Calculated properties

r2SCAN shifted to the HSE06 gap + SOC gives Bi2Cu2ZrO4S2 in I4/mmm a n_⊥c (λ = 589 nm) of 4.36 and a real part of the refractive index for E ∥ c at 589 nm of 3.83. r2SCAN+rVV10 gives triclinic C15H13FN2S in P-1, #2 a m*_DOS (electrons) of 8.5 m_e, a conduction band effective density of states N_c at 300 K of 6.3e+20 per cm³, a splitting between the lowest and second-lowest conduction bands of 0.06 eV, a hole effective mass m_h* of 3.3 m_e, a m_dh* of 3.3 m_e and an effective DOS N_v (T = 300 K) of 1.5e+20 per cm³. DFT (r2SCAN) gives monoclinic Sr4PdPt2 in Cm, #8 a plasma frequency of 1.65 eV, a r.m.s. Fermi speed of 2.86 ×10⁵ m/s, a figure of merit ρ_0λ of 57.7 ×10⁻¹⁶ Ω m², a lowest plasma frequency ω_p of 1.45 eV, a maximum plasma energy ħω_p of 1.89 eV and a product of resistivity and electron mean free path along the most favourable axis of 41.6 ×10⁻¹⁶ Ω m². DFT (r2SCAN) gives Ti3Ni4Ga2 in P-3m1 a 400–700 nm absorption cross section per volume of a sphere in water in the small-particle limit of 11 μm²/μm³ and a 700–1350 nm absorption cross section per volume of a sphere in water in the small-particle limit of 5.3 μm²/μm³. DFT (r2SCAN) gives K3LiAs2O7 in C2221 a theoretical smallest direct band-gap energy E_g,dir of 4.62 eV. DFT (r2SCAN) predicts that hexagonal BaAg4In6 in P-6m2, #187 has an In 5p electron count per atom (filled states) of 2.2 and a band center ε_5p − E_F of occupied In states of -3.24 eV. DFT (r2SCAN) predicts that monoclinic Rb5Pu2F12 in C2/m, #12 has a Pu spin moment magnitude (with SOC) of 3.83 μ_B and a net spin magnetisation including spin-orbit coupling of 8.68 μB per formula unit. DFT (r2SCAN) gives triclinic BaGaB4O8(OH)·H2O in P-1, #2 a ∂E_g/∂p of 69.4 meV/GPa, a theoretical bandgap volume deformation potential α_V of -3.99 eV, a theoretical hydrostatic deformation potential of the lowest direct gap (dE/d ln V) of -3.95 eV and a bulk modulus of 57.5 GPa. r2SCAN shifted to the HSE06 gap predicts that trigonal Ba2IF3 in P-3m1, #164 has a static refractive index n(0) of 1.76, an optical dielectric constant of 3.11, an optical constant n at 589 nm of 1.79, a long-wavelength refractive-index anisotropy of 0.024, a birefringence at 589 nm of 0.025 and an Abbe value of 37. r2SCAN+U gives trigonal CoU2O6 in P321, #150 an electron mass m* in the basal (ab) plane of 24 m_e and an electron effective mass m_e* along the c direction of 18 m_e. DFT (r2SCAN) predicts that tetragonal Fe3Ni4Ga in I4/mmm, #139 has a distance between the nearest iron and nickel atoms of 2.50 Å and a distance between the nearest nickel and gallium atoms of 2.50 Å. r2SCAN+rVV10 shifted to the HSE06 gap predicts that K6Na3GaSb4 in P63/mmc has a static refractive index n(0) of 2.65, an optical dielectric constant of 7.00, an optical constant n at 589 nm of 3.53, a long-wavelength refractive-index anisotropy of 0.372, a birefringence at 589 nm of 0.888 and a direct absorption edge (α = 1 μm⁻¹) of 1.51 eV.